First-principles data

Within SevenNet-0 (machine-learned potential), Ag2AsO3F in C2/c (remark: without LO-TO splitting) is found to have a top zone-centre optical mode of 757 cm⁻¹.
Within GGA-PBEsol, HgMg7Te8 in Pm is found to have a formation energy per atom of -0.73 eV per atom.
In4SbAs3 in P-43m was studied in MACE-MPA-0 (machine-learned potential), where its volume per atom equals 31.3 A^3/atom.
Within r²SCAN, corundum-type In2O3 in R-3c is found to have a C33 of 226.7 GPa and a C44 of 66.41 GPa.
NbWS2Te2 in P3m1 ([1-100] axis strained uniaxially by +1.6%) was studied in PBE+D3(BJ), where its cell parameter a equals 3.424 Å, its cell length c equals 12.83 Å, its density equals 7.672 g/cm³, its mean nearest-neighbour distance equals 2.543 Å, its minimum first-shell distance around W equals 2.438 Å and its distance from tungsten to the furthest atom in its first coordination sphere equals 2.735 Å.
TaMo6 in Fmmm (+2% uniaxial strain along [010]) was studied in GGA-PBE, where its distance from molybdenum to the furthest atom in its first coordination sphere equals 3.249 Å and its mean transverse strain ε_trans equals -0.590 %.
Within GGA-PBE, ZrSi5N8 in Pm (+3% biaxial strain in the (010) plane, other dimensions held) is found to have an E_strain of 30.45 meV atom⁻¹ and a mean in-plane normal stress in the tension-positive convention of 13.34 GPa.
A 2D form of HgBr2 was studied in LDA (remark: doubtful), where its hole effective mass mh* harmonically averaged over directions equals 1.081 m_0.
SnSi3 in R3 was studied in GGA-PBE, where its volume per atom equals 23.8 A^3/atom.
Within GGA-PBE, a 2D form of SnZnS2 is found to have an electron effective mass of 0.55 m_0.
Within GGA-PBEsol, MgZn5Te6 in Pmm2 is found to have a static εr of 11.0.
vacancy-ordered double perovskite Cs2SnCl6 ((001) plane strained biaxially by -1%) was studied in GGA-PBEsol, where its lowest zone-center optical phonon frequency (negative if imaginary) equals 50.99 cm⁻¹.